Calculations on MgCdTe<sub>2</sub>(010) (space group Cm) (9.2 Å thick film) with BLYP yield an electron affinity of 3.1 eV.
Calculations on a two-dimensional structure of HfZrS<sub>2</sub>Se<sub>2</sub> (space group P2<sub>1</sub>/m) (layer count 1) with r2SCAN+D3(BJ)-ATM yield an electron affinity of 5.1 eV.
With r2SCAN+D3(BJ), we obtain for CsPbCl<sub>2</sub>Br(100) (space group P4/mbm) (7.7 Å thick film) an electron affinity of 3.0 eV.
Calculations on CsRb<sub>2</sub>LaF<sub>6</sub>(010) (space group C2/m) (7.0 Å thick film) with PBEsol yield an electron affinity of 1.2 eV.
With r2SCAN+D4, we obtain for MgZn<sub>2</sub>S<sub>2</sub>Te(100) (space group Imm2) (4.0 Å thick film) an electron affinity of 3.0 eV.
Calculations on a two-dimensional structure of ZnIn<sub>2</sub>Se<sub>4</sub> with HSE06 (remark: doubtful) yield an electron affinity of 6.5 eV.
Calculations on a sheet of MgB2F8 (space group C2/m) (1 layer) with HSE06+D3 yield an electron affinity of 1.9 eV.
Calculations on CdInSbS(11-20) (space group R3m) (6.6 Å thick film) with r2SCAN+SOC yield an electron affinity of 3.9 eV.
Calculations on InGaAs<sub>2</sub>(100) (space group P-4m2) (10.4 Å thick film) with HISS yield an electron affinity of 3.9 eV.
Calculations on MgCu<sub>2</sub>GeSe<sub>4</sub>(100) (space group I-42m) (14.3 Å thick film) with PBEsol+D3 yield an electron affinity of 5.0 eV.
With PBEsol, we obtain for zircon-type GdVO<sub>4</sub>(100) (3.6 Å thick film) an electron affinity of 3.9 eV.
With N12-SX, we obtain for a two-dimensional structure of Ta<sub>2</sub>Cr<sub>2</sub>O<sub>11</sub> (space group R-3m) (layer count 1) an electron affinity of 6.2 eV.
With r2SCAN, we obtain for MgCd<sub>3</sub>SSe<sub>3</sub>(010) (space group Cm) (6.4 Å thick film) an electron affinity of 3.7 eV.
With HISS, we obtain for a two-dimensional structure of ilmenite-type SnTiO<sub>3</sub> (space group R-3) (2-layer) an electron affinity of 2.9 eV.
With HSE12s, we obtain for the (001) surface of CaCuO2 (space group Cmcm) (3.8 Å film) (remark: doubtful: this k-mesh is coarse for a metal) an electron affinity of 3.9 eV.
With PBEsol, we obtain for KZrF<sub>5</sub>(001) (space group Immm) (9.1 Å thick film) an electron affinity of 3.4 eV.
With PBEsol, we obtain for Cu<sub>2</sub>SiS<sub>3</sub>(100) (space group Cmc2<sub>1</sub>) (5.4 Å thick film) an electron affinity of 3.8 eV.
Calculations on the (100) surface of K2NaSbO4 (space group I-4) (9.2 Å film) with LDA yield an electron affinity of 3.4 eV.
With HSE06, we obtain for the (010) surface of HgIn2PbCl4 (space group C2/m) (4.3 Å film) an electron affinity of 2.6 eV.
With HSE12, we obtain for In<sub>3</sub>Al<sub>2</sub>N<sub>2</sub>P<sub>3</sub>(11-20) (space group R3m) (3.8 Å thick film) an electron affinity of 3.3 eV.
With r2SCAN, we obtain for CaNi<sub>2</sub>O<sub>5</sub>(100) (space group Pmmn) (7.2 Å thick film) an electron affinity of 4.9 eV.
Calculations on CaO<sub>2</sub>(010) (space group Pna2<sub>1</sub>) (7.2 Å thick film) with HSE06 yield an electron affinity of 1.2 eV.
Calculations on Cd<sub>5</sub>S<sub>2</sub>Se<sub>3</sub>(100) (space group C2) (14.2 Å thick film) with HSE06 yield an electron affinity of 4.7 eV.
With LAK, we obtain for a sheet of SnBiSbTe4 (space group P2/m) (1 layer) an electron affinity of 4.0 eV.
With r2SCAN, we obtain for a NaAcPb₂S₄(100) slab (space group I4/mmm) (11.8 Å thick film) an electron affinity of 2.5 eV.
With SOGGA, we obtain for the (100) surface of Ag3PTe4 (space group Pmn21) (13.0 Å film) an electron affinity of 3.8 eV.
With PBEsol, we obtain for CoAsO<sub>4</sub>(110) (space group Imma) (8.0 Å thick film) an electron affinity of 5.3 eV.
With HSE06+D3, we obtain for a two-dimensional structure of ZrTeS<sub>4</sub> (space group C2/m) (2-layer) an electron affinity of 4.6 eV.
Calculations on BaRuPtO<sub>6</sub>(11-20) (space group P312) (10.5 Å thick film) with r2SCAN yield an electron affinity of 5.3 eV.
With HSE06, we obtain for the (11-20) surface of MgAgCl3 (space group R-3) (6.5 Å film) an electron affinity of 3.3 eV.
Calculations on the (11-20) surface of BaMoSbO6 (space group P312) (10.8 Å film) with HSE06 yield an electron affinity of 4.2 eV.
Calculations on α-Ga<sub>2</sub>O<sub>3</sub>(0001) (6.7 Å thick film) with LDA yield an electron affinity of 4.4 eV. Measurements on Ga2O3 (β) find an electron affinity of 4 eV (bulk).